Simulation summary

| Compound | Space group | Case | Theory | Remark | Near-Fermi-level density of states (DOS, window half-width ≈ 0.4 eV) [states/eV per atom] |
|---|---|---|---|---|---|
| WReO6 | P4/mmm | Ta substituting for W, 1 in 4 | GGA-PBEsol | doubtful | 0.154 |
| BaMg2Zn2Si3 | P-4m2 | - | revPBE | - | 0.172 |